Calculated properties

Within GGA-PBEsol, Rb2Co2NiS4(110) surface (Fmmm, #69) (4.9 Å film) is found to have a WF of 2.66 eV.
Within GGA-PBEsol, neutral Va_Sc (next to 12 Al, 1 Hf and 3 Sc) in Sc3HfAl8 (Cm, #8) (36-atom cell) is found to have a density of states within about 0.4 eV of the Fermi energy of 0.513 states/eV per atom.
Within HISS, neutral Cu_Ru in RuCuO4 (Pnc2, #30) (24-atom cell) is found to have a density of states within about 0.4 eV of the Fermi energy of 0.282 states/eV per atom.
Si substituting for In in La3InO (R-3m) (1 in 7) was studied in r2SCAN meta-GGA, where its energy of substitution equals 0.59 eV.
Within GGA-PBEsol, DyAgPb(11-20) surface (P63mc, #186) (4.8 Å film) is found to have a WF of 4.04 eV.
The (101) surface of Tl2WBr6 (I4/m) (11.7 Å film) was studied in BEEF-vdW (remark: doubtful: it includes the strain energy of another functional's geometry), where its γ_surf equals 0.12 J/m².
FrCdP(101) surface (P4/nmm, #129) (8.0 Å film) was studied in BEEF-vdW, where its valence band maximum below the vacuum level equals 3.70 eV.
Neutral Va_Hf (site 3 of 4) in Hf4TiS4Se6 (P3m1, #156) (45-atom cell, from the pure elements) was studied in rVV10, where its energy of formation equals 7.09 eV.
Re2S3Se (P-1, #2) was studied in DFT-LDA, where its hole conductivity effective mass (directional harmonic mean) equals 1.154 m₀.
YScAs(101) surface (P4/nmm, #129) (10.8 Å film) was studied in optB86b-vdW, where its WF equals 3.00 eV.
Within PET-OMat-S+D3(BJ) (machine-learned potential), ZrSSe (Pmn21, #31) is found to have an atomic volume of 23.5 Å³ per atom.
Within GGA-PBEsol, neutral Va_Se (site 5 of 7) in Cd7HgSe7Te (P3m1, #156) (48-atom cell, from the pure elements) is found to have an energy of formation of 2.84 eV.
Nb_Sn in wurtzite-stannite CZTS (1 in 4) was studied in GGA-PBEsol, where its total spin moment ms of the cell equals 0.926 μB and its maximum local spin moment equals 0.521 μB.
An ultrathin sheet of Ge2PtS2Te2 (C2/m, #12) (1 layer) was studied in PET-OMAD-S+D3(BJ) (machine-learned potential), where its E_form equals -0.20 eV per atom.
Within r2SCAN meta-GGA, neutral Bi_i in La5As4Bi (I4/mmm, #139) (30-atom cell) is found to have a density of states within about 0.4 eV of the Fermi energy of 0.180 states/eV per atom.
Within HSE06 hybrid DFT, Sb_Si in L12 trinickel silicide (1 in 8) is found to have a density of states within about 0.4 eV of the Fermi energy of 0.302 states/eV per atom.